DFT results

1. AuScGe (P63mc, No. 186): r2SCAN r2SCAN full-QHA average linear CTE at 300 K 13.5 10⁻⁶/K, percentage of the positive CTE contribution offset by negative-Grüneisen modes at 300 K (r2SCAN) 0.00 %
2. Sr4CoSbO8 (Cmmm): r2SCAN formation enthalpy -2.48 eV atom⁻¹